## Ti4AlAsN2 (P-6m2, no. 187), neutral aluminum self-interstitial, 32-atom simulation cell
DFT (r2SCAN) results
largest displacement of a host atom: 0.856 angstrom

## TiMoSTe3 (P3m1, no. 156), titanium-site vanadium, on 1 of 4 sublattice sites
hybrid DFT (HSE06) results
remark: doubtful
total magnetization of the cell: 1 Bohr magnetons

## intermetallic MgCu6Zn6 (P6/mmm, no. 191), neutral magnesium-on-zinc antisite defect (15-fold site), 39-atom simulation cell, with respect to the elemental phases
DFT-LDA results
remark: doubtful: it includes the strain energy of another functional's geometry
formation energy E_f: -0.3 eV

## Li2ReBr6 (lithium rhenium bromide) (P-31m, no. 162), isolated sheet, 2 ML
DFT (PBEsol) results
remark: not the ground state
magnetic moment: 0.3 Bohr magnetons per atom

## BaSrSn4O6 (Amm2)
DFT (PBEsol) results
m_e*: 0.17 mₑ

## ScHf5C6 (scandium hafnium carbide) (C2/m, no. 12), (0 1 0)-oriented surface, thickness t = 14.7 Å
EV93 results
calculated band-gap energy: 0.0 eV

## intermetallic TiVAl2 (P4/mmm, no. 123), titanium-site hafnium, on 1 of 9 sublattice sites
r2SCAN+D3(BJ)-ATM results
density of states within about 0.4 eV of the Fermi energy: 0.683 states/eV per atom

## intermetallic NiCu15 (P-6m2, no. 187), neutral copper vacancy defect (site 1 of 5), 48-atom simulation cell
HSEsol results
density of states within about 0.4 eV of the Fermi energy: 0.251 states/eV per atom

## ZnVO3 (zinc vanadium oxide) (P-1, no. 2), (0 0 1)-oriented surface, thickness t = 19.9 Å
DFT (PBEsol) results
largest atomic spin magnetic moment: 0.816 Bohr magnetons

## Ag2HgGeSSe3 (Cm, no. 8), germanium-site gallium, on 1 of 4 sublattice sites
optB88-vdW results
remark: doubtful: it includes the strain energy of another functional's geometry
substitutional energy: -0.4 eV

## lanthanum aluminum germanide (P-6m2, no. 187), neutral carbon at an interstitial site, 24-atom simulation cell
DFT (PBEsol) results
largest displacement of a host atom: 0.172 angstrom

## intermetallic La6In2Al (P-62m, no. 189), (10-10)-oriented surface, thickness t = 21.9 Å
DFT (r2SCAN) results
work function Φ: 2.7 eV

## In2TeS, neutral indium vacancy defect (next to 1 In and 3 Te) in a sheet, 36-atom simulation cell
DFT (r2SCAN) results
remark: doubtful
work function Φ: 5.9 eV

## intermetallic Ti6RhCu (I4/mmm, no. 139), (1 0 0)-oriented surface, thickness t = 10.6 Å
hybrid DFT (HSE06) results
density of states within about 0.2 eV of the Fermi energy: 0.707 states/eV per atom

## SrHfSb2 (R-3m), (11-20) surface, 4.2 Å film
DFT (r2SCAN) results
ionization potential (IP): 4.4 eV

## Zr2VTe6 (zirconium vanadium telluride) (C2/m, no. 12)
r2SCAN+D3(BJ) results
magnetic moment: 0.2 Bohr magnetons per atom

## Y5Ge3 (yttrium germanide) (P6_3/mcm, no. 193), germanium-site aluminum, on 1 of 12 sublattice sites
DFT (r2SCAN) results
density of states within about 0.4 eV of the Fermi energy: 0.537 states/eV per atom

## intermetallic RbNa2Bi (Pmmn, no. 59), bismuth-site arsenic, 12.5% As substitution
MS0 results
calculated E_LUMO − E_HOMO: 0.140 eV

## BaPd8P2 (barium palladium phosphide) (C2/m, no. 12), (0 0 1)-oriented surface, thickness t = 15.0 Å
DFT (r2SCAN) results
density of states within about 0.2 eV of the Fermi energy: 0.352 states/eV per atom

## LaPd2Al4Si (lanthanum palladium aluminum silicide) (P4/nmm, no. 129), silicon-site tin, on 1 of 4 sublattice sites
OFR2 results
remark: doubtful: it includes the strain energy of another functional's geometry
substitutional energy: 0.4 eV

## cubic barium zirconate (Pm-3m, no. 221), oxygen-site phosphorus, 4.17% P substitution
DFT (PBEsol) results
total magnetization of the cell: 1 Bohr magnetons
largest atomic spin magnetic moment: 0.427 Bohr magnetons

## intermetallic Ca2PtAu (Fm-3m, no. 225), calcium-site zirconium, on 1 of 16 sublattice sites
MS0 results
density of states within about 0.4 eV of the Fermi energy: 0.468 states/eV per atom

## Ba2Ir3O9 (barium iridium oxide) (I23, no. 197)
r2SCAN+rVV10 results
density of states within about 0.4 eV of the Fermi energy: 0.515 states/eV per atom

## PbAt2 (R-3m), sheet, 2 layers
r2SCAN+rVV10 results
ionization potential (IP): 6.0 eV

## SnSSe (P6_3mc, no. 186), isolated sheet, 4 ML
DFT-LDA results
remark: doubtful
CBM depth below vacuum: 6.4 eV

## Ag3VSe4 (silver vanadium selenide) (Pmn2_1, no. 31)
DD-RSH-CAM results
calculated largest eigenvalue gap in the neighborhood of the Fermi level: 1.287 eV
calculated E_LUMO − E_HOMO: 1.287 eV

## intermetallic MgSc2In (Fm-3m, no. 225), magnesium-site calcium, on 1 of 8 sublattice sites
DFT (r2SCAN) results
substitutional energy: 1.0 eV

## Sr2Ag3In4Sn (P-4m2), neutral Ag vacancy (5-fold site), 30-atom cell
r2SCAN+SOC results
density of states within about 0.4 eV of the Fermi energy: 0.417 states/eV per atom

## V2CrB6 (vanadium chromium boride) (P6/mmm, no. 191), vanadium-site tantalum, on 1 of 12 sublattice sites
SevenNet-l3i5 (machine-learned potential) results
substitutional energy: 0.5 eV

## intermetallic Ta3WMo2 (P4/mmm, no. 123)
EAM (force field) results
volume: 17 Å³ per atom

## NiRh2O4 (I41/amd), Br substituting for O, 1 in 16
DFT (r2SCAN) results
remark: doubtful: the reference from which the result counts may be unsound
substitutional energy: 1.5 eV

## potassium tetrachloroaurate (P2_1/c, no. 14), (0 0 1)-oriented surface, thickness t = 12.0 Å
HSE03 results
ionization potential (IP): 7.3 eV